| Compound | System | Method | Remark | Result |
|---|---|---|---|---|
| LaCl₃(101̄0) | reaction La(tfac)* + 2 Cl* → La vacancy + LaCl2(tfac)(g) (tfac = trifluoroacetylacetonate) at a top La atom (originally bonded to 8 Cl), in-plane supercell area: 1.96 nm2 | ωB97M-V//r²SCAN+rVV10 | not checked against measurements | ΔE_des of the etch product 4.98 eV |
| c-In₂O₃ | complex of Mg incorporated on the In sublattice and Mg incorporated on the In sublattice (Mg_In–Mg_In), lowest-energy configuration for each charge state | r2SCAN meta-GGA | not checked against measurements | relaxation volume in charge state 0 -7.9 Å^3; lowest (most negative or least positive) strain derivative of the formation energy among defect orientations, (001) biaxial tension, q = 0 42 meV/%; largest (most positive or least negative) strain derivative of the formation energy among defect orientations, (001) biaxial tension, q = 0 164 meV/%; rate of change of the formation energy with uniaxial-stress tensile strain along [110], q = 0, lowest value over orientations 9 meV/%; strain sensitivity of the defect formation energy under [110] uniaxial tensile stress, signed maximum over orientations (q = 0) 85 meV/% |
| amorphous Ga-Zn oxide (Ga:Zn = 1:1) | Zn atom (bonded to 4 O at 1.93 to 2.07 Å), defect-free, quenched sample 8 | LAK on r²SCAN geometries | such values missed their lab check; a learned potential made the glass | ⁶⁷Zn quadrupolar coupling constant C_Q 15.5 MHz |
| gaseous Ir(acac)3 | name: tris(acetylacetonato)iridium | binary-encounter-Bethe (BEB) theory on G0W0 levels//ωB97X-D3(BJ) | not checked against measurements | ionization rate constant Kiz for Maxwellian electrons at Te = 2 eV 2.6e-15 m³/s; ionization rate constant Kiz for Maxwellian electrons at Te = 3 eV 1.6e-14 m³/s; ionization rate constant Kiz for Maxwellian electrons at Te = 5 eV 8.6e-14 m³/s; ionization rate constant Kiz for Maxwellian electrons at Te = 10 eV 4.1e-13 m³/s |